{"compound": "ZnSnTeO6", "space_group": "P-31c", "method": "r²SCAN", "incompressibility [GPa]": 192}
{"compound": "Sr2HfGeO6", "space_group": "P4/mmm", "method": "r²SCAN", "incompressibility [GPa]": 178}
{"compound": "Hf5 Ru6 Ta1", "space_group": "Immm", "method": "r²SCAN", "incompressibility [GPa]": 218}
{"compound": "Br1 In1 Te1", "space_group": "P21/c", "method": "r²SCAN+rVV10", "incompressibility [GPa]": 18}
{"compound": "Ca2(AsO4)Cl", "space_group": "Pbcm", "method": "r²SCAN", "incompressibility [GPa]": 64}
{"compound": "La1 Te4 Y3", "space_group": "Cmmm", "method": "r²SCAN+rVV10", "incompressibility [GPa]": 66}
{"compound": "Bi1 Ca1 Pd1", "space_group": "Pnma", "method": "r²SCAN", "incompressibility [GPa]": 66}
{"compound": "Ge1 In2 O6 Zn1", "space_group": "R3", "method": "r²SCAN", "incompressibility [GPa]": 152}
{"compound": "Au1 F6 Rb1", "space_group": "R-3", "method": "r²SCAN", "incompressibility [GPa]": 18}
{"compound": "alpha-BBO (BBO)", "experiment": "BaB2O4 (phase not stated): bulk modulus = 60.6 GPa", "method": "r²SCAN", "incompressibility [GPa]": 46}
{"compound": "Nb3VMo8", "space_group": "Immm", "method": "r²SCAN", "incompressibility [GPa]": 241}
{"compound": "FeOF", "space_group": "Pmn21", "method": "r²SCAN+U", "incompressibility [GPa]": 153}